Computed values

We ran B3LYP-D4/C-PCM on the intermediate in the aqueous oxidation of the Si-Si bond of SiH(OSiH3)(SiH3)-SiH3 (a cluster model of silicon's native oxide) by peracetic acid (3 further explicit waters, etchant at 1 mol/L, multistep oxidation; at this point: adduct) and found that its distance between the central Si and the leaving Si is 2.348 Å.